formula & space group & case & theory & remark & result \\
\hline
ordered Ga0.5Al0.5Sb0.5As0.5 (11-20) & R3m, rhombohedral & 4.2 Å thick film & r2SCAN & - & mean distance to the closest neighbouring atom 2.453 Å; film thickness (nucleus to nucleus) 2.888 Å; shortest nearest-neighbor distance 2.392 Å \\
InGaSb2 & P3m1 & (11-20) surface, 9.1 Å film & PBE & - & mean distance to the closest neighbouring atom 2.722 Å; film thickness (nucleus to nucleus) 7.616 Å; shortest nearest-neighbor distance 2.653 Å \\
AlIrMnTa (110) & F-43m, cubic & 6.4 Å thick film & LDA & doubtful & mean distance to the closest neighbouring atom 2.530 Å; film thickness (nucleus to nucleus) 4.547 Å; shortest nearest-neighbor distance 2.459 Å \\
rhombohedral antimony selenide & - & atomically thin sheet, 3L & PBE+D3(BJ) & - & mean distance to the closest neighbouring atom 2.830 Å; height difference Δz between the highest and lowest atoms 25.64 Å; average layer spacing d_avg 9.388 Å \\